DFT results

Sb₂RuFeO₆ (space group Cm), -4.5% uniaxial strain along [100] / DFT (PBEsol) / net moment 0.45 μB per atom
Mo₂Pd₂GeSi (space group Pmc2₁) / vdW-DF3-opt1 / density of states within about 0.4 eV of the Fermi level 0.768 states/eV per atom
LiZrNO (space group Pmmn) / PET-OMAD-S (machine-learned potential) / volume 10.8 Å³ per atom
SrC2 (space group C2/m) / MACE-MPA-0+D3(BJ) (machine-learned potential) / energy of formation -0.05 eV per atom [experiment: SrC2 (I4/mmm): formation enthalpy -18 kcal/mol (298 K)]